Computed values

At the one-shot HSE06 on r²SCAN+rVV10 orbitals and geometries level, a freestanding (201)-oriented antipolar Pbca ZrO2 thin film with a thickness of 8 cation layers (H2O adsorbed on both surfaces at 3 per 75 Å² each, indexed to lattice parameters 10.1, 5.3 and 5.1 Å) (remark: this method missed its lab check; sensitive to the arrangement of H; the k-mesh can miss a band edge) shows an ionisation energy I from bulk E_v (mean of top and bottom faces) of 7.55 eV.
At the HSE06 hybrid DFT level, Mg(Zn)–V(Zn) in InGaZnO4 (space group P2/m) (Ga and Zn ordered in rows, charge -1, spin 1/2, about C1 symmetry, nucleus: O with 1 Ga at 1.89 Å and 1 Zn at 1.99 Å, with the most spin) (remark: this charge is never the stable one) shows an isotropic hyperfine interaction with the oxygen-17 nucleus of -47.7 MHz, an anisotropic ¹⁷O hyperfine coupling constant b (A∥ = a + 2b) of -127 MHz, an oxygen-17 quadrupole coupling constant (QCC) of -13.8 MHz, a nuclear quadrupole coupling asymmetry η of 0.40, a net unpaired spin inside the atomic Voronoi polyhedron of 0.851 electrons and a spin-up minus spin-down s occupation in the atom's PAW sphere of 0.012 electrons.
According to ωB97M-V//ωB97X-D3(BJ), the gas-phase dissociation AlHEt2 → AlHEt + C2H5 (remark: not checked against measurements) has a 0 K bond dissociation energy of 3.33 eV.
At the r2SCAN meta-GGA level, the 13 non-hydroxyl O atoms (those within 4 Å of the defect) at interstitial H (charge +1; as a hydroxyl; nearest metals In at 2.4 Å, Ga at 2.5 Å, Ga at 2.6 Å, Ga at 2.8 Å and Ga at 3.0 Å) in In-Ga-Zn oxide (amorphous, 1:4:1 metal atomic ratio) (remark: not checked against measurements; a learned potential made the glass; without the cell's charged background, about 0.2 eV higher per unit of positive charge) shows an average initial-state O 1s BE shift vs. the same atoms in the defect-free cell of 0.17 eV.
At the HSE06 on r²SCAN geometries level, an In atom (neighbours O at 2.05, 2.13, 2.13, 2.22 and 2.29 Å; nearest metal Ga at 3.27 Å; 2.25 Å from the defect) at an O vacancy (charge +1; the missing O was bonded to 4 In; nearest metals In at 2.2 Å, In at 2.3 Å, In at 2.3 Å, In at 2.4 Å and In at 3.6 Å) in In-Ga-O in the amorphous phase (In:Ga at. ratio 3:1) (remark: a learned potential made the glass; it may ionize in a larger cell; this form is never the stable one in HSE06) shows a s-like net spin within the atom's PAW radius of 0.021 electrons, a p-orbital spin population in the atom's PAW sphere of 0.014 electrons and an on-site d spin population (PAW sphere) of 0.006 electrons.
According to rev-vdW-DF2//r²SCAN+rVV10, benzaldehyde adsorbed on Si0.5Ge0.5(100)-(2×1), with one H on each dimer atom (non-dissociative adsorption, θ = 0.82 nm⁻²) (remark: not checked against measurements; one random arrangement of the alloy; at best metastable, as a reacted form is lower in r2SCAN+rVV10) has an adsorption energy, negative when adsorption is favourable of -0.40 eV.
At the rev-vdW-DF2 level, BC(ads) on NiSi(111) with Ni/Si termination (remark: this method missed its lab check) shows a formation energy referenced to gas-phase BH3, CH4 and H2 of 0.89 eV.
At the ωB97X-D3(BJ) level, gaseous IrH(MeCp)(CH3) shows a dipole moment of 3.27 D.
At the PBE0-D3(BJ)//ωB97X-D3(BJ) level, the gas-phase dissociative ionization e⁻ + Ru(EtCp)Et(CO) → Ru(EtCp)Et + CO⁺ + 2 e⁻ (remark: not checked against measurements) shows a 0 K thermochemical limit for the reaction of 16.35 eV.
According to a collision-limit estimate on PBE0-D3(BJ), the gas-phase reaction AuMe(PH3) → AuMe + PH3 (remark: not checked against measurements) has an upper bound on log10(k∞/s⁻¹) at 200 °C of 0.7, an upper bound on log10(k∞/s⁻¹) at 300 °C of 3.5 and an upper bound on log10(k∞/s⁻¹) at 400 °C of 5.5.
At the HSE06 hybrid DFT level, the point defect Sc(i) in Si (charge +2, spin 1/2, about C3v symmetry, nucleus: Si with 4 Si at 2.36 Å, 4.53 Å from the atom with the most spin, mean of 3 alike) (remark: the isotropic part lacks core polarization) shows an eigenvalue of A(²⁹Si) closest to zero of -18.1 MHz, a middle principal silicon-29 HFC value by magnitude of -18.2 MHz and a ²⁹Si principal hyperfine coupling constant of largest magnitude of -19.5 MHz.
At the PBEsol + SOC + Landauer transport level, S at the Σ7 (321)[-111] symmetric tilt grain boundary in fcc Ir (substituting for Ir, 1.21 solute atoms per nm²) (remark: the same calculation in r2SCAN missed its lab check on pure metals' clean boundaries; may not be converged) shows an excess specific resistance relative to the clean boundary of 0.013 fΩ m², an area-normalized resistance of 0.756 fΩ m², a mean probability of electron backscattering at the interface of 59.1 % and a Landauer conductance divided by cross-sectional area of 0.7822 ×10¹⁵ S/m².
At the HSE06 hybrid DFT level, the point defect Au(W) in 2H-WS2 (remark: a charge may not be stable; a lower state may be missing) shows a lower end of the stable charge-state range of -2 e.
According to rev-vdW-DF2, the reaction BC* → B* + C* on Si-terminated C54-TiSi2(111) (remark: this method missed its lab check; the saddle has no imaginary mode on a rigid slab; the surface itself rearranges) has an activation energy from the adsorbed reactant of 1.68 eV.
According to CCSD(T)//PBE0-D3(BJ), the gas-phase reaction CH3CHCH2 → CH2CHCH2 + H (remark: the program warned about an electronic state) has a reaction enthalpy at 298 K of 367.3 kJ/mol.
At the TASK level, Cu2TiAl (space group Fm-3m) (remark: not checked against measurements) shows a ballistic-limit conductance per cross-sectional area, current crossing the (001) plane of 0.602 ×10¹⁵ S/m², a ballistic-limit conductance per cross-sectional area, current crossing the (110) plane of 0.644 ×10¹⁵ S/m², a ballistic-limit conductance per cross-sectional area, current crossing the (111) plane of 0.690 ×10¹⁵ S/m² and a mean ballistic G/A, averaged over all planes of 0.653 ×10¹⁵ S/m².